Calculated properties

DFT-r2SCAN gives BaLaMgRuO6 in #146 a magnetization M of 0.0 μB per atom.
r2SCAN+rVV10 predicts that BaLa5Bi6 in #12 has an E_f of -1.2 eV atom⁻¹.
DFT-r2SCAN gives the (100) surface of NiCu3 in Pm-3m (no spin) a γ_surf of 2.0 J m-2.
r2SCAN+rVV10 predicts that Cs6SiS4 in #186 has an E_f of -1.1 eV atom⁻¹.
In experiments on Mo2C (phase not stated), the density is 9.2 g/cm³ (X-ray (theoretical) density). In experiments on Mo2C (β, hexagonal, P63/mmc), the cohesive energy is 7.18 eV per atom (atomization energy from thermochemical data at 298 K). DFT-r2SCAN gives Mo2C in P-31m a crystallographic density D_x of 9.07 g cm⁻³, an E_compound − E_competing phases of 19 meV/atom, an E_coh of 6.41 eV atom⁻¹ and an electronic density of states at the Fermi level N(E_F) of 0.64 per eV per atom.
DFT-r2SCAN gives Gd(CN2)Cl in #11 a crystallographic density D_x of 5.29 g cm⁻³, an E_compound − E_competing phases of -17 meV/atom and an E_coh of 5.87 eV atom⁻¹.
Boltzmann equation in r2SCAN gives KCa(CO3)F in P-6m2 a mean phonon Γ/ω at 300 K (r2SCAN BTE) of 10.18 %.
G₀W₀@PBEsol gives HfNiAu in #107 (start: PBEsol) a G0W0/PBEsol hot-electron lifetime at 2 eV of 10.1 fs, an electron IMFP at 2 eV from PBEsol-based G0W0 of 3.2 nm, an inelastic lifetime τ of 2 eV holes from PBEsol-based G0W0 of 4.8 fs, a hole IMFP at 2 eV from PBEsol-based G0W0 of 0.7 nm and an electron IMFP at 5 eV from PBEsol-based G0W0 of 0.6 nm.